formula	symmetry	functional	result
monoclinic Nb3Te2	C2/m, monoclinic	r2SCAN+rVV10	density ρ 8.47 g/cm3; E_compound − E_competing phases 90 meV/atom; cohesive energy per atom 5.40 eV atom⁻¹; total density of states (TDOS) at E_F 0.63 per eV per atom
orthorhombic Al4O7Sn	Pmn2_1, orthorhombic	r2SCAN+rVV10	density ρ 3.53 g/cm3; E_compound − E_competing phases 142 meV/atom; cohesive energy per atom 6.11 eV atom⁻¹
Ruddlesden-Popper Ba2ZrO4	I4/mmm	r2SCAN+rVV10	density ρ 6.08 g/cm3; E_compound − E_competing phases -8 meV/atom; cohesive energy per atom 6.57 eV atom⁻¹
monoclinic B5CoNdO10	P2_1/c, monoclinic	r2SCAN+U	density ρ 4.43 g/cm3; E_compound − E_competing phases -9 meV/atom